Computed values

compound & case & method & remark & vacuum level shift upon adsorption [eV] & absolute value of the Hirshfeld magnetic moment on the adsorbate [Bohr magnetons] \\
\hline
atomic Cl adsorbed on bare Si(111), with adatoms and rest atoms (2×2) & coverage 0.65 per nm² & r2SCAN+rVV10 & the gap nearly closes, so it's sensitive to the cell and method & 0.09 & 0.00 \\